Calculated properties

Formula & Symmetry & Functional & Result \\
\hline
LiAg5Br6 (lithium silver bromide) & P3m1, no. 156 & r2SCAN+rVV10 & mean net atomic charge of Li from Bader analysis 0.91 e; mean net atomic charge of Ag from Bader analysis 0.44 e; mean net atomic charge of Br from Bader analysis -0.52 e \\
MgMnSe2 (magnesium manganese selenide) & Pna2_1, no. 33 & r2SCAN+rVV10 shifted to the HSE06 gap & refractive index n_a at 589 nm 2.35; real part of the refractive index for E ∥ b at 589 nm 2.33; refractive index n_c at 589 nm 2.37 \\
K4ZnPu3O12 & Im-3m & r2SCAN & atomic volume 14.6 A^3/atom \\
BaNiGa & P213 & r2SCAN & real relative permittivity (n² − k²) at 633 nm -0.41; imaginary relative permittivity (2nk) at 633 nm 20 \\
Na2BaPbBr6 (sodium barium lead bromide) & R3, no. 146 & HSE06 & calculated direct gap E_g^dir 4.81 eV; bandgap calculated with spin–orbit coupling (SOC) 3.97 eV; calculated minimum direct band gap with spin-orbit coupling 4.07 eV \\
HfZrIr2Sb2 (hafnium zirconium iridium antimonide) & Pm, no. 6 & r2SCAN & rigidity modulus 77.5 GPa; Young's modulus 201 GPa; lateral contraction ratio ν 0.30; ρ_calc 11.8 g cm⁻³; bulk modulus 166 GPa; A_U 0.02 \\
CsTmP4O12·6H2O & C2/c, no. 15 & r2SCAN & principal component of the electric field gradient at the cesium site -5.93 ×10²¹ V/m²; EFG asymmetry parameter η at the Cs site 0.45; magnitude of the Cs quadrupole coupling constant 0.492 MHz; highest nuclear quadrupole resonance frequency of cesium 0.103 MHz \\
Ba2Pd4Si3 (barium palladium silicide) & Cmce, no. 64 & r2SCAN & worst-axis ρ_0λ 52.6 ×10⁻¹⁶ Ω m² \\
Na4Ga2S5 (sodium gallium sulfide) & P2_1/c, no. 14 & r2SCAN & single-crystal elastic constant C11 60.4 GPa; single-crystal elastic constant C12 21.8 GPa; single-crystal elastic constant C13 21.8 GPa; single-crystal elastic constant C22 53.4 GPa; single-crystal elastic constant C23 18.9 GPa; single-crystal elastic constant C33 50.8 GPa \\
Rb2PtPo2 & Immm, no. 71 & r2SCAN+rVV10 shifted to the HSE06 gap & refractive index n_a at 589 nm 4.30; real part of the refractive index for E ∥ b at 589 nm 4.10; refractive index n_c at 589 nm 2.32 \\
BaCoSi2 (barium cobalt silicide) & R-3m, no. 166 & r2SCAN & DOS(E_F) 0.41 per eV per atom \\
Y6ZrS8 (yttrium zirconium sulfide) & Fm-3m, no. 225 & r2SCAN & E_f -2.25 eV atom⁻¹ \\
K2PbCuCl6 (potassium lead copper chloride) & P2_1/c, no. 14 & r2SCAN+U+rVV10 & atomic volume 26.3 A^3/atom \\
MgIr4Ga3 intermetallic & P4/mmm, no. 123 & r2SCAN & L* value 73; CIELAB a* (+ red, − green) 1; b* (CIELAB color) 1; chroma C* 1 \\
SrZrV2O8 (strontium zirconium vanadium oxide) & C2/m, no. 12 & r2SCAN & energy separation between the two highest valence bands 0.06 eV \\
NaZnCrF6 & P-31c & r2SCAN+U & E_f -2.92 eV atom⁻¹ \\
Bi5TiNbWO15 & C2, no. 5 & HSE06 & calculated direct gap E_g^dir 3.20 eV; bandgap calculated with spin–orbit coupling (SOC) 3.01 eV; calculated minimum direct band gap with spin-orbit coupling 3.06 eV \\
K3MgNi2F9 (potassium magnesium nickel fluoride) & P-3m1, no. 164 & r2SCAN+U & atomic volume 12.8 A^3/atom \\
Mg30MnVO32 (magnesium manganese vanadium oxide) & P4/mmm, no. 123 & r2SCAN+U shifted to the HSE06 gap & refractive index in the long-wavelength limit 1.73; high-frequency dielectric constant 2.98; refractive index at 589 nm 1.74; Δn(λ → ∞) 0.012; birefringence Δn at 589 nm 0.016; V_d 54 \\
Rb2KCdF6 & P21/c & r2SCAN & volume magnetization μ_0M 0.061 T; P(E_F) -100 % \\
TlIn2NpBr6 & R3 & r2SCAN+rVV10 & VB effective density of states at 300 K 8.3e+20 cm⁻³; energy separation to the next valence band of the same spin 0.08 eV; splitting between the highest spin-up and highest spin-down valence states 0.87 eV \\
Au(O2)F & C222_1, no. 20 & r2SCAN+rVV10 & single-crystal elastic constant C11 167 GPa; single-crystal elastic constant C12 29.5 GPa; single-crystal elastic constant C13 41.5 GPa; single-crystal elastic constant C22 39.2 GPa; single-crystal elastic constant C23 36.5 GPa; single-crystal elastic constant C33 47.0 GPa \\
Sc5Ir6Sn intermetallic & Immm, no. 71 & r2SCAN & distance between the nearest scandium and iridium atoms 2.77 angstrom; distance between the nearest iridium and tin atoms 2.80 angstrom \\
ScAgAu3 intermetallic & Cm, no. 8 & r2SCAN & distance between the nearest scandium and gold atoms 2.87 angstrom; distance between the nearest silver and gold atoms 2.88 angstrom \\